Simulation summary

r2SCAN meta-GGA run on amorphous InGaO_x (In/Ga = 1/5), O atom (bonded to 2 In and 1 Ga; 3.59 Å from the defect) at interstitial H (charge -1; as a hydroxyl; nearest metals Ga at 2.5 Å, Ga at 2.5 Å, Ga at 2.7 Å, Ga at 3.0 Å and Ga at 3.1 Å) (remark: not checked against measurements; a learned potential made the glass; metals trap two of the electrons, and in HSE06 such forms are almost never as stable as charge +1; includes a lasting rearrangement of the glass; without the cell's charged background, about 0.2 eV higher per unit of positive charge; with the core hole its sign may differ) finished: initial-state oxygen 1s core-electron binding energy minus its mean value in the film without defects = -0.61 eV, ΔEB(O 1s, initial state) with respect to the same site in the defect-free cell = 0.09 eV
r2SCAN+rVV10 run on (010) surface of non-polar orthorhombic (Pbcn) HfO2, with water at a chemical potential of -1.0 eV from a free molecule's energy at 0 K, lowest termination found (remark: not checked against measurements) finished: surface energy = 1.74 J/m², water coverage = 0 H2O per nm²
HSE06 hybrid DFT run on SiO2 on Si0.75Ge0.25(110) strained to Si, Si dangling bond (backed by three Si, a centre of the Pb family) near the interface, 0.7 Å into the Si0.75Ge0.25 from interface 2, total charge +1, reaction: Si-H → bare Si + H in a nearby bond (remark: one path at one site in one model; may include a change elsewhere in the stack; this method missed its lab check) finished: energy of the transition state relative to the neutral passivated site alone and a hole at the valence edge of Si0.75Ge0.25 = 2.56 eV, energy of the final state relative to the neutral passivated site alone and a hole at the valence edge of Si0.75Ge0.25 = 1.88 eV
RPBE ΔSCF on r2SCAN+rVV10 geometries run on NiSi(010) (clean surface, Pnma indexing, b = shortest axis), C atom (bonded to O and Mo, and to Si and Ni of the surface) of intact adsorbed Mo(CO)6, 0.89 nm⁻² coverage (remark: its lab check passed, but had no case like this; the thin slab distorts; the surface is metastable, as it has a lower form; at best metastable, as a reacted form is lower; a bond of the surface opens) finished: BE(C 1s) relative to the Fermi edge with single-line experimental calibration = 284.11 eV
DD-PBE0 on HSE06 geometries run on alpha-Al2O3 (R-3c), N on O's site, charge +2, spin 1/2, about C1 symmetry, nucleus: Al with 5 O at 1.75 to 2.08 Å and 1 N at 2.06 Å, 2.06 Å from the atom with the most spin (remark: the isotropic part lacks core polarization) finished: ²⁷Al isotropic hyperfine coupling constant = -12.4 MHz, ²⁷Al anisotropic hyperfine constant b (A∥ = a + 2b) = 1.82 MHz
transition-state theory on optB88-vdW//r2SCAN+rVV10 (no better than guessing on published processes) run on bare Ru(0001) against SiOCH (modelled by methylated amorphous SiO2 with 2.8 Si-CH3 and 1.4 OH per nm²), initial uptake of bis(ethylcyclopentadienyl)ruthenium after the inhibitor C6H6 (100 Pa; a full layer wherever it stays), gas-phase precursor at a pressure of 10 Pa (remark: r2SCAN+rVV10 missed its lab check on sticking probabilities; first steps on ideal surfaces, not a film's selectivity; one patch of a glass that a learned potential made; the limits are for a further step that takes 1 s or no time; the slab may have a lower form; this approach missed its lab check on selectivity; uptake on Ru(0001) is rough; uptake on SiOCH may be too high) finished: lower bound on the base-10 logarithm of the uptake rate on Ru(0001) relative to SiOCH at 150 °C = 3.5, upper estimate of log10 of the uptake rate on Ru(0001) relative to SiOCH at 150 °C = 7.2
ωB97M-V/SMD//B3LYP-D4 run on third intermediate in the aqueous cleavage of the Si-N bond of Si(NH2)3-NHBH2 (a cluster model of SiBN) by HF with H3O⁺, 3 further explicit waters, etchant at 1 mol/L, its parts already together, associative path; at this point: adduct finished: Wiberg bond index of the Si–N bond to the leaving group = 0.75, IAO charge on the central Si atom = 1.78 e, IAO charge on the leaving N = -0.95 e, Si–O Wiberg index for the newly created bond = 0.78
transition-state theory on HSE06-D3(BJ)//r2SCAN+rVV10 run on β-Si3N4(0001) with 6.0 NH2 and 6.0 NH per nm², etch step (*N)2(*NH)SiF + H2O(g) → (*N)2SiF(OH)···*NH2 (H2O adding across the Si-N back bond (to *NH); biaxially strained by +2%), 1.56 nm² cell (remark: r2SCAN+rVV10 missed its lab check on barriers) finished: log10 of the reaction rate per free site in s⁻¹ from the gas phase at 1 Torr and 25 °C = -18.7, log10 of the reaction rate per free site in s⁻¹ from the gas phase at 1 Torr and 250 °C = -10.1, log10 of the reaction rate per free site in s⁻¹ from the gas phase at 1 Torr and 600 °C = -5.3, log10 of the elementary-step rate constant in s⁻¹ from the adsorbed state at T = 25 °C = -15.2, log10 of the elementary-step rate constant in s⁻¹ from the adsorbed state at T = 250 °C = -4.1, log10 of the elementary-step rate constant in s⁻¹ from the adsorbed state at T = 600 °C = 1.8
DFT-LDA run on polar orthorhombic ZrO2 (space group Pca2_1) with 12.5% of the cations replaced by In and 12.5% by Nb, stress-free, single Zr24In4Nb4O64 special quasirandom structure, collective polarization reversal through the nonpolar tetragonal intermediate (remark: the same calculation in r2SCAN+rVV10 missed its lab check; real films switch at far lower fields) finished: ideal coercive field from the steepest point of the switching energy profile, forward = 8.5 MV/cm, intrinsic coercive field for backward switching, from the steepest slope of the energy path = 9.9 MV/cm
r2SCAN+rVV10 run on Zr_N in free-standing monolayer β-ZrNCl (remark: the same atoms are lower as another defect; such values missed their lab check) finished: double donor level (2+/+) above Ev = 1.00 eV, double donor level (2+/+) below Ec = 1.19 eV, vacuum-aligned ε(+2/+1) = -5.95 eV
transition-state theory on CCSD(T)//PBE0-D3(BJ) run on gas-phase reaction TaH(OMe)4 → Ta(OMe)3 + MeOH (remark: not checked against measurements; the saddle lies below the separated products) finished: log10 k_uni (s⁻¹) in the high-pressure limit at 200 °C = -11.7, log10 k_uni (s⁻¹) in the high-pressure limit at 300 °C = -7.2, log10 k_uni (s⁻¹) in the high-pressure limit at 400 °C = -4.1
LAK on r2SCAN geometries run on amorphous In-Ga-Zn oxide (In:Ga:Zn = 2:2:1), Ga atom (bonded to 5 O; 2.47 Å from the defect) at interstitial H (charge +1; as a hydroxyl; nearest metals Ga at 2.4 Å, In at 2.5 Å, Ga at 2.5 Å, Zn at 2.6 Å and Ga at 2.9 Å) (remark: such values missed their lab check; a learned potential made the glass) finished: nuclear quadrupole coupling constant C_Q of ⁷¹Ga = 17.1 MHz
ωB97M-V//ωB97X-D3(BJ) run on gas-phase dissociative ionization e⁻ + CF3OCF=CF2 → CF3O + C2F3⁺ + 2 e⁻, parent molecule: perfluoro(methyl vinyl ether) (remark: a ground state's spin is unsure) finished: thermochemical threshold at 0 K = 14.68 eV
r2SCAN+rVV10 run on organosilicate glass (SiCOH) with one methyl group to three Si (modelled as Si30C10O55H30), reaction Si-O + H2 → Si-H + H-O of one molecule with one Si-O bond, at one 1.63 Å bond picked for a low product, with the attacked Si bonded to 3 O and 1 C, and the leaving O to 2 Si at an angle of 145° to the bond, at the transition state (remark: the glass is a bond-switching model) finished: imaginary vibrational frequency with the remaining glass atoms frozen = 716 cm^-1, separation between the Si under attack and the departing O = 1.93 Å, Si–H distance (attacked atom to the molecule's attacking atom) = 1.68 Å, distance d(H–H) between the molecule's attacking atom and the atom being transferred = 1.18 Å, leaving O–transferred H separation = 1.09 Å
LDA + Landauer transport run on Co impurity at the hcp Ru (20-21)[1-210] symmetric tilt GB, substitutional at Ru site, 1.39 solute atoms/nm² (remark: the same calculation in r2SCAN missed its lab check on pure metals' clean boundaries; what a magnetic solute adds depends strongly on the functional; the functionals differ on the solute's moment; may not be converged; its magnetic state is unsure) finished: spin-up specific resistance = 0.966 fΩ m², spin-resolved specific resistance (spin down) = 0.966 fΩ m²
r2SCAN meta-GGA run on 4H-silicon carbide, Rh replacing Si (RhSi), lattice site of multiplicity 2 and Wyckoff letter b, bonded to 4 C, bond lengths averaging 1.89 Å (remark: the spin is unsure) finished: Rh site-projected magnetic moment inside the PAW augmentation sphere, defect charge -2 = 1.31 μ_B